Calculated properties

crystal; symmetry; system; theory; result
Li2NbO3; C2/m; (010) surface, 4.4 Å film; HSE; calculated direct band gap 3.791 eV
VMoRu; P4/nmm; -; r²SCAN; formation energy from the elements -0.1 eV per atom